First-principles data

When BaTe3 (No. 113) is calculated with Boltzmann equation in r²SCAN, the share of the lattice thermal conductivity that is tunnelling between modes at 300 K by the Boltzmann equation in r2SCAN is 13.23 %, the ratio of the best direction's lattice thermal conductivity to the worst's at 300 K by the Boltzmann equation in r2SCAN is 1.17, the lattice thermal conductivity in its worst direction at 300 K by the Boltzmann equation in r2SCAN is 0.59 W/(m K), the mean width of the phonons, as a share of their frequency, at 300 K by the Boltzmann equation in r2SCAN is 3.65 % and the mean lattice thermal conductivity in r2SCAN at 300 K is 0.622 W/(m K). When Pb2PtO6 (No. 58) is calculated with r2SCAN meta-GGA, the lattice thermal conductivity along a at 300 K by the Boltzmann equation in r2SCAN is 5.69 W/(m K), the lattice thermal conductivity along b at 300 K by the Boltzmann equation in r2SCAN is 14.94 W/(m K), the lattice thermal conductivity along c at 300 K by the Boltzmann equation in r2SCAN is 8.63 W/(m K), the free path beyond which half of the heat is carried at 300 K by the Boltzmann equation in r2SCAN is 109.5 nm, the mean lattice thermal conductivity with one isotope of each element at 300 K by the Boltzmann equation in r2SCAN is 9.78 W/(m K) and the share of the heat-carrying phonons' scattering that is by four-phonon collisions at 300 K by the Boltzmann equation in r2SCAN is 10.2 %. We ran r²SCAN+rVV10 on Tl2Ca3I8 (No. 12) and found that its magnetic moment is 0.0 μB/atom. When Ba3CeTe7 (No. 44) is calculated with r²SCAN+rVV10, the lattice thermal conductivity along a at 300 K by the Boltzmann equation in r2SCAN is 0.74 W/(m K), the lattice thermal conductivity along b at 300 K by the Boltzmann equation in r2SCAN is 0.51 W/(m K), the lattice thermal conductivity along c at 300 K by the Boltzmann equation in r2SCAN is 0.55 W/(m K), the free path beyond which half of the heat is carried at 300 K by the Boltzmann equation in r2SCAN is 9.4 nm, the mean lattice thermal conductivity with one isotope of each element at 300 K by the Boltzmann equation in r2SCAN is 0.60 W/(m K) and the share of the heat-carrying phonons' scattering that is by four-phonon collisions at 300 K by the Boltzmann equation in r2SCAN is 17.6 %. When MgZn2Se3 (No. 44) is calculated with r²SCAN+rVV10, the bulk modulus is 61 GPa. We ran r2SCAN meta-GGA on HfZr12Al3 (No. 123) and found that its volume is 22 Å³/atom. When Li4ScPd3 (No. 99) is calculated with r2SCAN meta-GGA, the volume is 16 Å³/atom. We ran r²SCAN+rVV10 on a (210)-oriented surface of MgHg4Se5 (No. 82) and found that its surface energy is 0.4 J/m2. We ran r2SCAN meta-GGA on a (10-10)-oriented surface of hexagonal YInO3 (No. 185) and found that its surface energy is 1.2 J/m2. When La2Pd6H (No. 225) is calculated with r2SCAN meta-GGA, the magnetic moment is 0.0 μB/atom. When AuIn (P63/mmc) is calculated with r2SCAN meta-GGA, the shear modulus is 11 GPa and the Young's modulus is 32 GPa. We ran r²SCAN+U on gillespite-type CaCrSi4O10 (remark: the magnetic order is undecided) and found that its largest atomic moment is 3.02 μB, its magnetisation is 0.00 T and its lead of parallel spins over the best other order is 0.0 meV per magnetic atom. When the (105) surface of Hf2Zn (I4/mmm) is calculated with r²SCAN+rVV10, the work function is 4.1 eV. When In3AsS2 (No. 31) (element: S) is calculated with BSE on r²SCAN, the depth of the S K edge's first peak under the conduction band by the Bethe-Salpeter equation is -0.4 eV and the linear dichroism of the S K edge is 0.12 Mb. When Y3HgTe2 (Immm) is calculated with isotropic Eliashberg theory in r²SCAN, the superconducting temperature by isotropic Eliashberg theory is 0.0 K. When Zn3TeSe2 (No. 9) is calculated with DD-r²SCANH with spin-orbit coupling, the computed band gap is 2.4 eV.